First-principles data

PET-OMat-S (machine-learned potential) run on AlMo3 (Fm-3m) finished: K_0 = 213 GPa
hybrid DFT (HSE06) run on monoclinic InGa₅P₂As₄ (No. 6), -1.2% biaxial strain in the (001) plane finished: effective mass of electrons = 0.08 m₀
GAM run on trigonal RuCo₂NiSi₂ (No. 156) finished: mean atomic volume = 11.0 Å^3/atom
PET-MAD-S 1.6 (machine-learned potential) run on Zr3Ir2RhAl3 (P-62m) finished: K_0 = 150 GPa
optPBE-vdW run on In2Al4As3P3 (P3m1), +0.75% biaxial strain in the (0001) plane finished: hole effective mass m_h* harmonically averaged over directions = 0.254 m₀
DFT (r2SCAN) run on tetragonal Ta₃Co₄Al (No. 123) finished: mean atomic volume = 13.3 Å^3/atom
DFT (r2SCAN) run on orthorhombic ordered Sr₁.₅Ca₁.₅Zn (No. 25) finished: ΔE_f = -0.09 eV/atom
PET-OMat-S (machine-learned potential) run on TaNb2Mo3 (P4/mmm) finished: mean atomic volume = 16.9 Å^3/atom
PET-OMat-S (machine-learned potential) run on monoclinic RuTeSe (No. 10) finished: minimum optical phonon frequency ω_min at the Γ point (imaginary modes negative) = 108.0 cm⁻¹
DFT (PBEsol) run on orthorhombic MnFe₂Al₃ (No. 65), at 2 GPa finished: maximum first-shell bond length around manganese = 2.906 Å, volume strain ε_V = -1.128 %
DFT (PBEsol) run on rhombohedral PtZnPb₂O₆ (No. 146) finished: mean atomic volume = 12.7 Å^3/atom
TM run on L12 Fe₃Ge, +3% biaxial strain in the (001) plane finished: magnetization M = 1.64 μB/atom; vs experiment: unstrained Fe3Ge (cubic L1_2 (ε1), Pm-3m): saturation moment per atom 1.65 μB (0 K)
DFT (PBEsol) run on cubic Cr₇Ge (No. 200), +1% biaxial strain in the (111) plane finished: N(E) within ~0.2 eV of E_F = 0.941 states/eV per atom, strain energy per atom = 2.583 meV/atom, average in-plane stress (tensile positive) = 3.592 GPa
DFT (r2SCAN) run on rhombohedral SrMg₂P₂O₈ (No. 148), on the lattice of SrMg2As2O8 (remark: doubtful) finished: hole effective mass m_h* harmonically averaged over directions = 2.884 m₀
PET-OMat-S (machine-learned potential) run on tetragonal LuInSn₂ (No. 129), +4.5% shear strain between [110] and [001] finished: strain energy per atom = 2.511 meV/atom, stress in shear = 0.689 GPa
DFT (r2SCAN) run on orthorhombic Mn₅Fe (No. 65) (remark: doubtful: the run may have ended in a false, metastable or unconverged electronic or spin state) finished: near-E_F spin polarization = -45.83 %, shear modulus (VRH average) = 49.81 GPa, E_Hill = 125.3 GPa, largest on-site spin moment = 3.864 μ_B